DFT results

DFT-PBEsol run on CrCa2SbO6 (P2_1/c), (010) facet, 8.3 Å film finished: specific surface energy = 1.04 J m⁻²